Computed values

When the solute element Cu at the (0001)-oriented free surface of hexagonal ruthenium metal (P63/mmc) (stepped (01-19), unreconstructed, step type: A (close-packed, square microfacet), step sequence: alternating A/B, avg. terrace width: 10.5 Å, Cu line density: 1 per 8.1 Å of step, Cu adatom site: terrace hcp hollow) is calculated with DFT-PBEsol (remark: converged only to about 0.04 eV), the ΔΦ relative to the clean surface is -0.15 eV.
When adsorbed N* on the (110) facet of cubic molybdenum (Im-3m) (unreconstructed vicinal (5 4 -1) surface, steps along [1-11], terrace width 11.5 Å, one N per 8.1 Å of step length, N at a mid-terrace site coordinated to 3 terrace Mo) is calculated with DFT-PBEsol (remark: converged only to about 0.04 eV), the ΔΦ relative to the clean surface is 0.08 eV.
When the solute element Al at the (111)-oriented free surface of cubic copper (Fm-3m) (Al adatom at an hcp hollow site on the terrace, unreconstructed vicinal (557) surface, A-type steps, terrace width 12.4 Å, one Al per 7.6 Å of step length) is calculated with DFT-PBEsol (remark: converged only to about 0.04 eV), the ΔΦ relative to the clean surface is -0.25 eV.
We ran DFT-PBEsol on the solute Ag on the (111) surface of Pt (Fm-3m) (unreconstructed, with the B step (close-packed, with a triangular microfacet), on the vicinal (332) surface with terraces 12.8 Å wide, one Ag per 8.3 Å of step, with Ag in place of a top-layer Pt atom at the step's foot) (remark: converged only to about 0.04 eV) and found that its ΔΦ relative to the clean surface is -0.02 eV.